Simulation summary

crystal, space group, method, density of states within about 0.4 eV of the Fermi energy [states/eV per atom], DOS spin polarization near E_F [%], maximum spin magnetic moment on a single atom [Bohr magnetons]
MgFeRhPt, "F-43m, cubic", PBEsol, 0.873, -74.27, 3.243